First-principles data

| formula | symmetry | system | functional | remark | result | lab value |
|---|---|---|---|---|---|---|
| Fe₇MnN₂ | I4/mmm | - | r²SCAN | not the ground state | c 7.800 Å; density ρ 7.073 g/cm3 | - |
| Ga₄S₃Te | P3m1 | (0001) plane strained biaxially by -1.5% | r2SCAN+D3(BJ) | doubtful | c 16.00 Å; (0001) out-of-plane strain 0.800 % | - |
| Fe₄Ge₃SiY₂ | Amm2 | - | GGA-PBEsol | doubtful | c 9.781 Å | - |
| HfOSc₂Ta | P4/mmm | - | r²SCAN | doubtful | c 4.533 Å | - |
| paratellurite (tellurium dioxide) | - | ε_[100] = -1.2%, uniaxial | r²SCAN | - | c 7.708 Å; density ρ 5.872 g/cm3; average distance from each atom to its closest neighbor 1.885 Å; minimum first-shell distance around O 1.884 Å; d_max from O to its first coordination shell 2.126 Å; average transverse strain 0.532 % | unstrained TeO2 (paratellurite, tetragonal, P41212): a = 4.81, c = 7.613 Å; unstrained TeO2 (tetragonal, P41212): density 5.99 g/cm³ (298 K, X-ray density) |
| Mo₃N₄W | P-6m2 | ε_[11-20] = -0.8%, uniaxial | r²SCAN | - | c 2.864 Å; density ρ 10.88 g/cm3; average distance from each atom to its closest neighbor 2.157 Å; minimum first-shell distance around W 2.163 Å; d_max from W to its first coordination shell 2.169 Å; average transverse strain 0.186 % | - |
| BaNiO3 | P63mc | +2.4% uniaxial strain along [1-100] | GGA-PBEsol | - | c 4.785 Å; density ρ 6.167 g/cm3; average distance from each atom to its closest neighbor 2.051 Å; minimum first-shell distance around O 1.867 Å; d_max from O to its first coordination shell 1.873 Å; average transverse strain -0.469 % | unstrained BaNiO3 (BaNiO3 type, hexagonal, P63mc): c = 4.832 Å |
| GaLa₃Zn₂ | P4/mmm | (100) plane strained biaxially by -1.5% | r²SCAN | - | c 11.26 Å; density ρ 6.500 g/cm3; average distance from each atom to its closest neighbor 3.232 Å; minimum first-shell distance around La 3.221 Å; d_max from La to its first coordination shell 3.270 Å; (100) out-of-plane strain 1.750 % | - |
| Pb₃S₂Se₃Sn₂ | R3m | (11-20) plane strained biaxially by -1% | r²SCAN | - | c 52.30 Å; density ρ 7.066 g/cm3; average distance from each atom to its closest neighbor 2.965 Å; minimum first-shell distance around Se 2.987 Å; d_max from Se to its first coordination shell 3.084 Å; (11-20) out-of-plane strain 0.297 % | - |
| BaFLaS₂ | P4/nmm | (100) plane strained biaxially by -1% | HSE | - | c 14.54 Å; density ρ 4.631 g/cm3; average distance from each atom to its closest neighbor 2.679 Å; minimum first-shell distance around La 2.582 Å; d_max from La to its first coordination shell 2.582 Å; (100) out-of-plane strain 0.705 % | - |
| TiSiC2 | P63mc | -1.5% biaxial strain in the (10-10) plane | r²SCAN | - | c 10.21 Å; density ρ 3.619 g/cm3; average distance from each atom to its closest neighbor 1.901 Å; minimum first-shell distance around Si 1.858 Å; d_max from Si to its first coordination shell 1.945 Å; (10-10) out-of-plane strain 1.063 % | - |
| AlInMgTe₄ | I-4 | ε_[100] = +1%, uniaxial | r²SCAN | - | c 12.30 Å; density ρ 4.663 g/cm3; average distance from each atom to its closest neighbor 2.689 Å; minimum first-shell distance around Te 2.637 Å; d_max from Te to its first coordination shell 2.820 Å; average transverse strain -0.330 % | - |